First-principles data

r²SCAN run on rock salt DySe finished: smallest eigenvalue of the plasma frequency tensor = 6.68 eV, ratio of the second-largest to the largest principal plasma energy = 1, α_sol (flat surface) = 27 %, daylight transmittance at a film thickness of 200 nm = 0.00 %, plasmonic quality factor −ε1/ε2 at 555 nm = 1.83, reflectivity at 555 nm = 66 %
HSE06 run on SrYScTe4 (P2/m) finished: calculated Eg = 1.05 eV
r²SCAN run on LaAgOSe (#129) finished: net magnetization = 0.00 μ_B/atom
full matrix elements in PBEsol, on HSE06's bands run on RbErO2 (R-3m) finished: μn computed using full matrix elements = 51 cm2/V·s